DFT results

HSE06 on r2SCAN geometries gives interstitial La in Si-rich a-SiN:H (13 at.% H) (charge q = +3, EF − E_VBM = Eg/2, mean of the per-cell minimum-energy sites) (remark: not checked against measurements; the glass is a bond-switching model) an E_sol vs. isolated La atom of -3.24 eV.
LC-ωPBE-D3(BJ)/SMD//B3LYP-D4 predicts that the aqueous cleavage of the Ge-Si bond of GeH2(OH)-SiH3 (a cluster model of SiGe) by HF with H3O⁺ (3 further explicit waters, etchant at 1 mol/L, its parts already together, an alternative to the lowest path found, associative path) (remark: this method missed its lab check; ωB97M-V's barriers for Ge and SiGe are far above those from measured etch rates) has a Gibbs free energy barrier at 25 °C (largest rise from the reactants or any preceding minimum) of 182.8 kJ mol⁻¹.
r2SCAN+rVV10 gives a surface Ru atom (bonded to 9 Ru, and to Cl of the adsorbate; level with the adsorbate-free surface's top heavy atom; one of 2 alike) beside intact adsorbed PCl3 on clean (0001) surface of ruthenium (surface concentration Γ = 0.99 nm⁻²) (remark: at best metastable, as a reacted form is lower) a Ru-Ru bond length (min) of 2.58 Å, a longest Ru-Ru bond distance of 2.80 Å and a surface–adsorbate Ru–Cl bond length of 2.51 Å.
r2SCAN+rVV10 predicts that the reaction O-H* + Cu(hfac)2 → O-Cu(hfac)* + Hhfac (first ligand exchange) on m-HfO₂(-111) surface with mixed hydroxylation, 2.3 bridging and 2.3 terminal OH per nm² (surface cell area 1.31 nm²) (remark: this method missed its lab check on barriers; a higher saddle may lie on the way; a lower path may exist) has an activation barrier relative to the adsorbed state of 1.14 eV, a transition state energy with respect to the isolated reactants of -1.54 eV, a reverse barrier from an intermediate of 0.39 eV and an energetic span δE, max(Ej − Ei) with state j after state i, desorption included of 2.38 eV.
DFT-r2SCAN gives a rhenium atom occupying an indium lattice site in ordered In₀.₂₅Al₀.₇₅As (#215) (alloy with ordered site occupancies) a nearest-neighbour distance dNN of Re (neighbour: As), charge +2 of 2.43 Å, a Re dopant offset from the lattice site at q = +2 of 0.01 Å, a nearest-neighbour distance dNN of Re (neighbour: As), charge +1 of 2.43 Å, a Re dopant offset from the lattice site at q = +1 of 0.01 Å, a nearest-neighbour distance dNN of Re (neighbour: As), charge 0 of 2.43 Å and a Re dopant offset from the lattice site at q = 0 of 0.01 Å.
RPBE at r2SCAN's lattice gives Ta on Zr's site next to interstitial H in monoclinic ZrO2 (P21/c) (charge -1, C1 symmetry, local vibrational mode: the highest of 3, mainly a stretch of Ta-H) a wave number within the harmonic approximation of 1695 cm^-1.
r2SCAN+rVV10 predicts that the reaction O-WF5* + H2S → O-WF4(SH)* + HF (co-reactant's ligand exchange; following O-H* + WF6 → O-WF5* + HF; the grafted W is bonded to one O of the surface) on (101)-oriented alpha-cristobalite SiO₂ with a silanol number of 4.9 OH/nm2 (all single silanols) (1.63 nm² surface cell) (remark: this method missed its lab check on barriers; a higher saddle may lie on the way) has an energy barrier relative to the adsorbed reactants of 0.95 eV, an ETS relative to the separated reactants of 0.53 eV, an Ea,rev (from adsorbed products) of 0.39 eV and an overall barrier height including desorption, max(Ej − Ei) over all states i and later states j of 1.09 eV.
LAK on r2SCAN geometries predicts that an In atom (bonded to 6 O; to 5 O without the defect; 3.03 Å from the defect) at an O vacancy (charge +2; the missing O was bonded to 3 In; nearest metals In at 2.4 Å, In at 2.5 Å, In at 3.0 Å, Zn at 3.1 Å and In at 3.2 Å) in amorphous oxide with a metal composition of In:Ga:Zn = 3:1:1 (remark: such values missed their lab check, which had only other elements; a learned potential made the glass) has a ¹¹⁵In nuclear quadrupole coupling constant (C_Q) of -131 MHz.
DFT-HSE06 gives a vanadium atom occupying a bismuth lattice site in tellurobismuthite (Bi₂Te₃) a nearest-neighbour distance dNN of V (neighbour: Te), charge 0 of 2.81 Å, a V dopant offset from the lattice site at q = 0 of 0.29 Å, a nearest-neighbour distance dNN of V (neighbour: Te), charge -1 of 2.88 Å and a V dopant offset from the lattice site at q = -1 of 0.24 Å.
DFT-r2SCAN predicts that an O atom (bonded to 4 In; 3.18 Å from the defect) at an O vacancy holding one H (charge +1; as H on metal; the missing O was bonded to 1 In and 2 Zn; nearest metals Zn at 1.8 Å, Zn at 1.9 Å, In at 2.0 Å, In at 3.2 Å and In at 3.7 Å) in amorphous InZnO_x (In/Zn = 5/1) (remark: not checked against measurements; a learned potential made the glass; without the cell's charged background, about 0.2 eV higher per unit of positive charge; with the core hole its sign may differ) has an O 1s binding energy shift without final-state effects, relative to the O average in the defect-free film of 0.36 eV and a change in the atom's initial-state O 1s binding energy on introducing the defect of 0.04 eV.
r2SCAN+rVV10 on rev-vdW-DF2 geometries predicts that an ordered monolayer of the carboxylic acid C12H24O3 (R-COOH → RCOO* + H*, R = 11-hydroxyundecyl, H* on a surface anion) on clean TiO₂ anatase (101) (2-molecule cell, 5.17 molecules/nm²) (remark: not checked against measurements) has a reaction energy per molecule relative to the uncoated surface and gas-phase molecules (negative = favorable) of -2.36 eV.
HSE06-D3//r2SCAN+rVV10 gives TSA adsorbed on bare AlN(10-10) (molecular adsorption, coverage 1.08 nm⁻²) (remark: not checked against measurements; at best metastable, as a reacted form is lower in r2SCAN+rVV10) an E_ads (negative for stable adsorption) of -1.60 eV.
r2SCAN+rVV10 gives the ligand transfer F* + AlCl(CH3)2 → CH3* + AlFCl(CH3), which hands CH3 to a top Al atom (originally bonded to 5 F) on fivefold-coordinated site on the α-AlF₃ (01-12) surface (surface unit cell of 1.92 nm²) (remark: not checked against measurements) a lowest bound-state energy found, referenced to the separated reactants of -2.30 eV and a reaction energy from the strongest-bound state located to the separated products of 3.19 eV.
DFT-r2SCAN predicts that As-substituted Si₃Ge (P-4m2, 1.04% of Si atoms replaced, dopant density 3.8×10²⁰ cm⁻³) (ordered (non-random) alloy, ordered array of neutral dopants, site adjacent to 2 Si and 2 Ge atoms, undoped-host r2SCAN cell, site point group C2v, SOC off) (remark: not checked against measurements; another form is close in energy, and other methods may prefer it) has a number of free electrons donated by each dopant atom of 1.
r2SCAN on HSE06 geometries gives the fluorine-hydrogen pair (F_O–Hᵢ) in theta-Al₂O₃ (charge -1, spin 1/2, on the O site with 3 Al at a mean 1.83 Å, about C1 symmetry, nucleus: O with 4 Al at 1.80 to 1.97 Å, 1.8 Å from the atom with the most spin) (remark: this charge is never the stable one; in a test radical the isotropic part was over 25% off the all-electron value) a ¹⁷O isotropic hyperfine coupling constant of -91.0 MHz and an anisotropic ¹⁷O hyperfine coupling constant b (A∥ = a + 2b) of -6.47 MHz.
PBEsol on HSE06 geometries gives the manganese-nitrogen pair (Mn_Ga–Nᵢ) in GaN (charge 0, spin 5/2, about C1 symmetry, nucleus: Ga with 4 N at 1.91 to 1.96 Å, 3.38 Å from the atom with the most spin) (remark: a state with opposed spins is lower; not HSE06's ground state; the isotropic part lacks core polarization) a Fermi contact term for ⁶⁹Ga of 39.9 MHz and a Ga-69 dipolar hyperfine constant A_dip (A∥ = A_iso + 2A_dip) of 4.91 MHz.
HSE06 on r2SCAN geometries gives an O atom (bonded to 3 In and 1 Ga; 3.62 Å from the defect) at an O vacancy with one H 2.3 Å away (charge +1; as H on metal; the missing O was bonded to 1 In, 1 Ga and 2 Zn; the metals nearest to the vacant site are Ga at 2.0 Å, Zn at 2.2 Å, Zn at 2.4 Å, In at 3.0 Å and Ga at 3.1 Å) in amorphous InGaZnO4 (remark: such values missed their lab check; a learned potential made the glass) a ¹⁷O quadrupole coupling constant (C_Q) of -2.56 MHz.
r2SCAN+rVV10 predicts that a threefold-coordinated Si atom (O_3≡Si•) near the interface of SiO₂ on Si(001) (model 3) (3.6 Å into the amorphous SiO2 from interface 2, total charge 0, reaction: Si• + HCl → Si-Cl + H) (remark: one path at one site in one model; not checked against measurements) has a reaction energy from isolated reactants to isolated products of -0.61 eV.
rev-vdW-DF2 gives In₂SeTe (GaSe structure) bilayer, AbbA CbbC, layers ordered Te-In-In-Se then Se-In-In-Te going up (stacking written from the bottom layer up, anion sites capitalized) (remark: not checked against measurements; sensitive to the choice of valence shells) a stacking energy relative to AbbA BaaB of -19.13 meV per unit cell and a vertical distance between the nearest atomic planes of adjacent layers of 2.817 Å.
r2SCAN+rVV10 predicts that the ligand transfer F* + HBr → Br* + HF, which hands Br to a top Mg atom (originally bonded to 5 F) on MgF₂(110) (surface unit cell of 1.58 nm²) (remark: not checked against measurements) has an adsorption energy E_ads prior to reaction, with negative values for exothermic adsorption of -0.86 eV.
TASK predicts that interstitial H near the interface of amorphous HfO2 on monolayer MoS2 (0.4 Å into the monolayer MoS2 from interface 2, bonded to 1 O at charge +1, bonded to 1 S at charge -1) (remark: one site in one model; the same calculation in HSE06 missed its lab check) has an effective correlation energy U_eff at charge state 0 of -2.39 eV.
r2SCAN+rVV10 gives the reaction BCl* → B* + Cl* (decomposition of an adsorbed fragment; the group's Cl moves to a surface Si atom that is two bonds from its site) bridging the two atoms of one dimer (Si and Si) on otherwise clean Si₀.₅Ge₀.₅(001)-2×1 with its in-plane lattice constant fixed to that of Si (strain −2.0%) (surface cell area 2.36 nm²) (remark: one random arrangement of the alloy) a TS distance between the Cl and Si atoms that become bonded of 2.21 Å, a TS bond length of the B–Cl bond that is cleaved of 2.43 Å and a lower bound on the size of the imaginary frequency along the reaction coordinate at the TS of 187 cm^-1.
HSE06 on r2SCAN+rVV10 geometries predicts that a free-standing Hf₀.₅Zr₀.₅O₂ slab (parent phase: polar orthorhombic Pca21, orientation: (011), cation layers: 8) (P ∥ c, alt. Hf/Zr planes, O swapped for NH on both sides, 3 per side per 37 Å²) (remark: not checked against measurements; the bare film is only metastable; it may have no barrier to the lower form; sensitive to the arrangement of H; only metastable) has a change in ionization potential relative to the bare film (from the bulk VBM, averaged over both surfaces) of -0.99 eV.
DFT-r2SCAN predicts that Cl on O's site in amorphous In-Zn oxide (In:Zn = 1:5) (at an O site originally bonded to Zn at 2.00 Å, Zn at 2.11 Å, In at 2.15 Å, In at 2.21 Å) (remark: a learned potential made the glass; not checked against measurements; one site in one model; may include the glass's own relaxation) has a Fermi level, counted upwards from the conduction band minimum, at which the ion takes two electrons and parts into a neutral O vacancy and a distant ion (charge +1) of 0.83 eV.